Calculated properties

[r²SCAN+SOC] LaScSe2 [R3m, No. 160]: E_f = -2.00 eV atom⁻¹